Simulation summary

Fm-3m HoAs(100) on Fm-3m BaO(100), fit 2; r2SCAN+rVV10 with HSE06 band edges (remark: this method failed a lab check: a barrier's change between two metals on one substrate; 4f levels left out); electron barrier: 1.14 eV; hole barrier: 2.09 eV
Fm-3m Fe3Si(111) on P-3m1 La2O2S(0001); r2SCAN+rVV10 with HSE06 band edges (remark: this method failed a lab check: a barrier's change between two metals on one substrate); electron barrier: 1.33 eV; hole barrier: 2.75 eV
P4/mmm NbIr(110) on Pa-3 ZnSe2(100); r2SCAN+rVV10 with HSE06 band edges (remark: this method failed a lab check: a barrier's change between two metals on one substrate); electron barrier: 1.43 eV; hole barrier: 0.226 eV
film of Ta₂Si(112) (I4/mcm) on Ta₂O₅(100) (C2/c); r2SCAN+rVV10 with HSE06 band edges (remark: this method failed a lab check: a barrier's change between two metals on one substrate); electron barrier: 0.367 eV; hole barrier: 4.32 eV
film of Ta₄AlC₃(0001) (P6₃/mmc) on CaGeN₂(101) (I-42d); r2SCAN+rVV10 with HSE06 band edges (remark: this method failed a lab check: a barrier's change between two metals on one substrate); electron barrier: 1.50 eV; hole barrier: 2.51 eV
film of Al(111) (Fm-3m) on AlAsO₄(0001) (P3₁21); r2SCAN+rVV10 with HSE06 band edges (remark: this method failed a lab check: a barrier's change between two metals on one substrate); electron barrier: 0.367 eV; hole barrier: 5.86 eV
Mo(110) on a KBr(001) substrate; r2SCAN+rVV10 with HSE06 band edges; electron barrier: 1.39 eV
CoSi2 on BAs(001); r2SCAN with HSE06 band edges (remark: this method failed a lab check: a barrier's change between two contacts on one III–V crystal; this method failed a lab check: a barrier's change between two nitrides or other such compounds on Si or Ge); electron barrier: 1.62 eV; hole barrier: 0.143 eV
amorphous Sc0.9Sr0.1O1.45 on GaN; r2SCAN with hybrid band edges (remark: a learned potential made the glass; this method failed a lab check: barrier for electrons); electron barrier: 1.74 eV
Pm-3m SrMg(110) on F-43m ZrCoBi(110); r2SCAN+rVV10 with HSE06 band edges (remark: this method failed a lab check: a barrier's change between two metals on one substrate); electron barrier: 0.480 eV; hole barrier: 0.816 eV
film of FePt(001) (P4/mmm) on Ga₂O₃(100) (C2/m); r2SCAN+rVV10 with HSE06 band edges (remark: this method failed a lab check: a barrier's change between two metals on one substrate); electron barrier: 0.0346 eV; hole barrier: 4.13 eV
film of TaSe₃(001) (P2₁/m) on Sc₄C₃(110) (I-43d); r2SCAN+rVV10 with HSE06 band edges (remark: this method failed a lab check: a barrier's change between two metals on one substrate); electron barrier: 0.795 eV; hole barrier: 0.174 eV
Cu(111) on ZnTiO3(10−14) (ilmenite structure); r2SCAN+rVV10 with HSE06 band edges; electron barrier: 1.59 eV
film of NiSi₂(111) (Fm-3m) on WS₂(0001) (P6₃/mmc); r2SCAN+rVV10 with HSE06 band edges (remark: this method failed a lab check: a barrier's change between two metals on one substrate); electron barrier: 0.524 eV; hole barrier: 0.980 eV
Be contact on Si(110); r2SCAN with HSE06 band edges; electron barrier: 0.255 eV; hole barrier: 0.864 eV [lab value: Be on Si: Schottky barrier for electrons = 0.75 eV (lightly doped n-type, diode saturation current), Schottky barrier for holes = 0.56 eV (p-type)]
In(101) on AlF3(10−10) (rhombohedral trifluoride structure); r2SCAN+rVV10 with HSE06 band edges; electron barrier: 1.70 eV
P3121 IrGe4(10-10) on Fm-3m MgO(100); r2SCAN+rVV10 with HSE06 band edges (remark: this method failed a lab check: a barrier's change between two metals on one substrate); electron barrier: 3.79 eV; hole barrier: 2.90 eV
film of TaIr₃(100) (Pm-3m) on GaSe(0001) (P6₃/mmc); r2SCAN+rVV10 with HSE06 band edges (remark: this method failed a lab check: a barrier's change between two metals on one substrate); electron barrier: 0.779 eV; hole barrier: 1.01 eV
film of LaMg₂(110) (Fd-3m) on SiO₂(100) (P4₁2₁2); r2SCAN+rVV10 with HSE06 band edges (remark: this method failed a lab check: a barrier's change between two metals on one substrate); electron barrier: 2.17 eV; hole barrier: 5.38 eV
film of Co₂Si(001) (Pnma) on Ba₃GeO(010) (Pnma); r2SCAN+rVV10 with HSE06 band edges (remark: this method failed a lab check: a barrier's change between two metals on one substrate); electron barrier: 0.807 eV; hole barrier: -0.227 eV
Fm-3m VN(100) on R-3m RbErS2(10-14), fit 2; r2SCAN+rVV10 with HSE06 band edges (remark: this method failed a lab check: a barrier's change between two metals on one substrate; 4f levels left out); electron barrier: 0.996 eV; hole barrier: 2.17 eV
film of C(0001) (P6₃/mmc) on Y₂SiO₅(20-1) (C2/c); r2SCAN+rVV10 with HSE06 band edges (remark: this method failed a lab check: a barrier's change between two metals on one substrate); electron barrier: 3.72 eV; hole barrier: 2.84 eV
Fm-3m NbN(100) on C2/m AlNbO4(110); r2SCAN+rVV10 with HSE06 band edges (remark: this method failed a lab check: a barrier's change between two metals on one substrate); electron barrier: 1.06 eV; hole barrier: 4.06 eV
film of MoTe₂(001) (P2₁/m) on MoSe₂(0001) (P6₃/mmc); r2SCAN+rVV10 with HSE06 band edges (remark: this method failed a lab check: a barrier's change between two metals on one substrate); electron barrier: 0.781 eV; hole barrier: 0.621 eV
Pm-3m NdHg(110) on P4/nmm LaOCl(001); r2SCAN+rVV10 with HSE06 band edges (remark: this method failed a lab check: a barrier's change between two metals on one substrate; 4f levels left out); electron barrier: 0.804 eV; hole barrier: 4.80 eV
Sn(101)–1L-HfSe₂ interface; r2SCAN+rVV10 with HSE06 band edges (remark: this method failed a lab check: a barrier's change between two contacts, against spectra); electron barrier: 0.220 eV; hole barrier: 0.916 eV
film of NbSi₂(10-10) (P6₂22) on CuGaSe₂(110) (I-42d); r2SCAN+rVV10 with HSE06 band edges (remark: this method failed a lab check: a barrier's change between two metals on one substrate); electron barrier: 0.438 eV; hole barrier: 0.926 eV
film of Pd(100) (Fm-3m) on Mg₃Nb₆O₁₁(01-12) (P-3m1); r2SCAN+rVV10 with HSE06 band edges (remark: this method failed a lab check: a barrier's change between two metals on one substrate); electron barrier: 0.689 eV; hole barrier: 0.493 eV
Au(111)–1L-WS₂ interface; r2SCAN+rVV10 with HSE06 band edges (remark: this method failed a lab check: a barrier's change between two contacts, against spectra); electron barrier: 0.798 eV; hole barrier: 1.27 eV
film of Ac(100) (Fm-3m) on BaO(100) (Fm-3m); r2SCAN+rVV10 with HSE06 band edges (remark: this method failed a lab check: a barrier's change between two metals on one substrate); electron barrier: 0.0545 eV; hole barrier: 3.17 eV
film of Na(100) (Im-3m) on SrTe(100) (Fm-3m); r2SCAN+rVV10 with HSE06 band edges (remark: this method failed a lab check: a barrier's change between two metals on one substrate); electron barrier: 0.0524 eV; hole barrier: 2.15 eV
film of TiIr₃(111) (Pm-3m) on CdAs₂(100) (I4₁22); r2SCAN+rVV10 with HSE06 band edges (remark: this method failed a lab check: a barrier's change between two metals on one substrate); electron barrier: 0.0442 eV; hole barrier: 0.865 eV